Calculated properties

[r²SCAN] Rb12Zn17GeS24 (space group C2, #5): net magnetic moment μ = 0.0 μB per atom
[r²SCAN] Na2BeSiSe4 (space group C2, #5): shear elastic modulus = 15 GPa, E-modulus = 39 GPa
[r²SCAN] Na3SbO (space group P-1), (010) surface (remark: perhaps lowered by a distortion): specific surface energy = 0.4 J m-2
[r²SCAN] ordered Ge0.125Si0.875 (space group P6_3mc, #186): cell volume per atom = 20 A^3/atom
[RPA on RPBE's orbitals, for r2SCAN+rVV10's lowest face] LiGaSe2 (space group P-4m2, #115): RPA surface energy = 0.53 J m-2
[r²SCAN] ScHf9N12(310) slab (space group P2/m, #10): work function Φ = 2.4 eV
[r²SCAN] Zr3Tl2C2 (space group R-3m, #166): cell volume per atom = 18 A^3/atom
[r²SCAN] CsHf2N3 (space group R3m, #160): cell volume per atom = 15 A^3/atom
[r2SCAN+rVV10] Sr3BeO4 (space group Pnma), (001) surface: ionization energy = 4.5 eV
[r2SCAN+rVV10] ScGaO3 (space group Pnma): cell volume per atom = 12 A^3/atom
[r²SCAN] Nb4V3Cr3Si2 (space group P-6m2, #187): net magnetic moment μ = 0.0 μB per atom
[r²SCAN] Mn5GeB2 (space group I4/mcm, #140): cell volume per atom = 11 A^3/atom
[r2SCAN+D4] Ta2Nb3O11Cl2 (space group Amm2, #38): cell volume per atom = 16 A^3/atom
[r²SCAN] LiVMoO6 (space group P-1, #2): bulk modulus K = 69 GPa
[r²SCAN] Na4UO5 (space group I4/m): shear elastic modulus = 40 GPa, E-modulus = 97 GPa
[r²SCAN] Mo3NiSi4(21-31) slab (space group R3, #146), no spin: specific surface energy = 2.1 J m-2
[r2SCAN+rVV10] CaAgBi2 (space group P4/nmm), neutral Ag vacancy, Ag-rich: ΔE_f = 0.5 eV
[r²SCAN] Mn11NiP23N (space group P1, #1): shear elastic modulus = 101 GPa, E-modulus = 231 GPa
[r²SCAN] BaTbCuTeS2 (space group Pnma), (001) surface: specific surface energy = 0.5 J m-2
[r²SCAN] Mn2Ti7N9 (space group Fm-3m), neutral N vacancy: net magnetic moment of the vacancy supercell relative to the pristine supercell = 0.65 μB
[r²SCAN] BiMg3Al5Te9 (space group P1, #1): cell volume per atom = 33 A^3/atom
[r²SCAN] ZnAl2SnAs4 (space group I-4, #82): formation energy = -0.4 eV atom⁻¹
[r²SCAN] NaLiMg2Sb2O8 (space group I-4): crystallographic density D_x = 4.56 g/cc, atomization energy per atom = 4.53 eV atom⁻¹
[PBEsol] LiCa3YMg3SeS7 (space group R3m, #160): bulk modulus K = 63 GPa
[r2SCAN+rVV10] K2CuP (space group Cmcm), (010) surface: semi-local DFT ionization potential (IP) = 2.95 eV, electron affinity at the semilocal level = 1.65 eV
[a learned potential, on slabs that it relaxed and DFT didn't] ScPdSn (space group F-43m, #216): Wulff-averaged surface energy from slabs optimized by a machine learning interatomic potential without DFT relaxation = 1.48 J m-2, Wulff area fraction of the main facet family from slabs relaxed with a machine-learning potential but not with DFT = 46 %, flatness of the equilibrium crystal shape from slabs relaxed with a machine-learning potential rather than DFT = 1, equilibrium crystal shape (ECS) elongation from MLFF-relaxed slabs without DFT relaxation = 1, sphericity Ψ of the Wulff construction from slabs optimized with a machine-learned interatomic potential and not with DFT = 0.98
[r²SCAN] Sr2CaAs4 (space group Fdd2), (010) surface (remark: on (010), N next to Ca and Sr, H to As and Ca): r2SCAN activation energy for NH3 dissociation from the gas phase = 0.13 eV, E_a(NH3* dissociation, r2SCAN) = 0.96 eV, energy of the NH3 dissociation transition state with the r2SCAN functional = 0.13 eV
[r²SCAN] CaRhSi(001) slab (space group P4/nmm, #129): specific surface energy = 0.5 J m-2
[r2SCAN+rVV10] NaPaO3 (space group R3c, #161): crystallographic density D_x = 6.89 g/cc, decomposition energy ΔE_d (compound minus competing phases) = 29 meV atom⁻¹, atomization energy per atom = 6.63 eV atom⁻¹
[r2SCAN+rVV10] WSeS (space group P-3m1): bulk modulus K = 55 GPa
[r²SCAN] AuHf30SbC15Br29 (space group Cm, #8): cell volume per atom = 23 A^3/atom
[HSE06] VO2 (space group P2_1/c, #14): maximum local magnetic moment = 0.77 μB, saturation magnetisation μ_0M_s = 0.35 T, energy gain of the FM state over the most stable alternative spin configuration = 7 meV per magnetic atom